Calculated properties

| Formula | Symmetry | System | Method | Calculated energy gap [eV] |
|---|---|---|---|---|
| MgLaCu₂Al intermetallic | I4̄m2, no. 119 | (100) surface, 8.3 Å film | r²SCAN | 0.00 |
| Hf3RhPd2Al3 | - | (10-10) film, about 12 Å thick (on the ordered crystal's own axes), with Pt for the outermost Pd | HISS | 0.00 |
| BaPdAg2 | R-3m | (11-20) surface, 9.3 Å film | HSEsol | 0.00 |
| niobium tungsten boride NbWB | Cmcm, no. 63 | (001) surface, 7.9 Å film | PBEsol | 0.00 |
| Ba2LaRhO6 | Fm-3m | (110) surface, 12.0 Å film | r²SCAN | 0.00 |
| KGaPo₂ | I4/mcm, no. 140 | (101) surface, 8.2 Å film | HSE12 | 1.93 |
| scandium zinc silicide Sc₃Zn₄Si₂ | P6̄2m, no. 189 | (101̄0) surface, 16.7 Å film | SOGGA | 0.00 |
| AgInSn₃ intermetallic | C2/m, no. 12 | - | HISS | 0.00 |